Calculations on InMnTa2 in P4/mmm, no. 123 with vdW-DF2 yield an incompressibility of 131 GPa. Calculations on Al2Cu4Y in I4/mmm, no. 139 with DFT-HSE06 yield a calculated bandgap energy of 0.00 eV. Calculations on HgCu2GeSe3Te in Ama2, no. 40 with BEEF-vdW (remark: doubtful: it includes the strain energy of another functional's geometry) yield a formation energy from the elements of -0.15 eV/atom. With TM, we obtain for PbMg2Cl6 in P-31m, no. 162 (remark: doubtful) a hole effective mass (harmonic mean over directions) of 1.356 m_0. With DFT-HSE06, we obtain for Zn3SnHg2S6 in P1 (-3.6% uniaxial strain along [100]) a calculated bandgap energy of 1.12 eV. With GFN1-xTB (tight binding), we obtain for SnRh7 in Fm-3m, no. 225 a polycrystalline longitudinal sound velocity of 5.253 km/s, a transverse elastic wave velocity in the polycrystal of 2.821 km/s and a θD from elastic constants of 389.4 K. With DFT-r2SCAN, we obtain for PtRaCl6 in R-3m, no. 166 (remark: doubtful) a hole effective mass (harmonic mean over directions) of 2.797 m_0. With EAM (force field), we obtain for Ni4CuPt3 in Pmm2, no. 25 (remark: without LO-TO splitting) a highest phonon wavenumber at q = 0 (without LO–TO splitting) of 276 1/cm. With DFT-PBEsol, we obtain for C15 HfNi2 in Fd-3m a VRH Poisson's ratio of 0.296, a polycrystalline longitudinal sound velocity of 5.111 km/s, a transverse elastic wave velocity in the polycrystal of 2.752 km/s and a θD from elastic constants of 386.0 K. With DFT-PBEsol, we obtain for TaAl in P4/mmm a mean density of states in a window of roughly ±0.2 eV centred on EF of 0.386 states/eV per atom and a mean Fermi speed of 5.717 10⁵ m/s. Calculations on HfLi2S2Se in C2/m, no. 12 with DFT-PBEsol yield a formation energy from the elements of -1.38 eV/atom. Calculations on Cu2Al2IrCo in C2/m, no. 12 with MACE-MPA-0 (machine-learned potential) (remark: doubtful: the cells may differ in a second way, such as a distortion that only some of them made, so their differences needn't come from the stated change) yield a formation energy from the elements of -0.27 eV/atom. Calculations on BaCuZn2 in Cmcm with DFT-r2SCAN yield a reflectance at 589 nm of 60.35 %, a refractive index at 589 nm of 1.597, a k (589 nm) of 3.060, a refractive index at 193 nm of 0.842 and a k (193 nm) of 1.441. With BEEF-vdW, we obtain for AuPt5 in Cmmm, no. 65 (on the lattice of Pt5Ni) a mean density of states in a window of roughly ±0.2 eV centred on EF of 1.367 states/eV per atom. With DFT-r2SCAN, we obtain for Zn2Be2HgSTe4 in P1, no. 1 an average volume per atom of 25.2 A^3/atom. Calculations on GdCuOSe in P4/nmm with DFT-r2SCAN yield an elastic tensor component C44 of 27.62 GPa, a largest atomic spin magnetic moment of 6.912 μB, a VRH Poisson's ratio of 0.309, a polycrystalline longitudinal sound velocity of 4.239 km/s, a transverse elastic wave velocity in the polycrystal of 2.228 km/s and a θD from elastic constants of 290.2 K.